With ωB97M-V//r2SCAN+rVV10, we obtain for MeCN adsorbed on α-cristobalite SiO2(101) with 4.9 single silanols per nm² (coverage 0.61 per nm², intact) (remark: the same calculation in r2SCAN+rVV10 missed its lab check) an adsorption energy (negative if bound) of -0.68 eV.